According to r2SCAN meta-GGA, the (331) surface of ScAuGe (F-43m) (remark: may be polar) has a surface energy of 1.5 J/m2.
According to r2SCAN meta-GGA, a (011) slab of LaBaSiO₃N (No. 19) has a surface energy of 0.9 J/m2.
At the r2SCAN meta-GGA level, the (0001) surface of Re3B4 (P63/mmc) shows a surface energy of 2.9 J/m2.
At the r2SCAN meta-GGA level, a (0001) slab of BeLa₂GeO₆ (No. 148) (remark: may be polar) shows a surface energy of 1.7 J/m2.
According to r2SCAN+rVV10, a (10-1) slab of SnZrCs₂Te₄ (No. 13) has a surface energy of 0.3 J/m2.
According to r2SCAN+rVV10, a (111) slab of Sn₂Pm₂O₇ (No. 227) has a surface energy of 1.6 J/m2.
At the r2SCAN meta-GGA level, the (11-1) surface of Fe8Ga (C2/m) shows a surface energy of 2.5 J/m2.
According to r2SCAN meta-GGA, a (111) slab of Ca₂Ge₇O₁₆ (No. 117) has a surface energy of 1.3 J/m2.